Compound	Symmetry	System	Method	Remark	Result
amorphous Al2O3 between TiN(001) electrodes with 5.2 more O per nm²	-	added Al atom (bonded to 6 O at 1.89 to 2.11 Å; 2.1 Å into the amorphous Al2O3 from the electrode's outer plane) at Al on N's site (2.1 Å into the amorphous Al2O3 from the electrode's outer plane) in a stack	LAK ΔSCF on r2SCAN geometries	atoms' shifts narrowly missed their lab check; one small model of the interface; the stack has a lower, rebuilt form; includes a wider rearrangement of the stack; atoms move off their sites; the shift's zero is unsure by a few tenths of an eV; the frozen core made Al's shifts 12% off in test molecules	core-level Al 2p binding-energy shift (relative to the mean line 3 to 5.5 Å from the metal in the amorphous Al2O3 without the defect) 1.24 eV
Mo3Si	Pm-3n	Cu migration by the interstitial mechanism	r²SCAN	not checked against measurements	migration barrier (in all three dimensions) 0.25 eV; solution energy at the highest saddle (against bulk Cu) 6.29 eV